Calculated properties

Formula	Case	Method	Remark	Initial-state O 1s XPS shift (std. dev. over atoms) [eV]	Most negative deviation of the initial-state oxygen 1s binding energy from its mean [eV]	Initial-state EB,max − ⟨EB⟩ for the O 1s level of these atoms [eV]
amorphous 1:4:1 indium-gallium-zinc oxide	102 O atoms, defect-free, quenched sample 8	DFT (r2SCAN)	not checked against measurements; a learned potential made the glass	0.35	-0.81	0.79